Formula, Space group, Method, DOS near E_F (about ±0.4 eV) [states/eV per atom]
orthorhombic TaNiGe (tantalum nickel germanide), "Pnma, no. 62", PBEsol, 0.548